Calculated properties

HSE predicts that C₁₀H₁₄O₄Pt in P1̄ has a theoretical direct gap Eg,dir of 3.637 eV.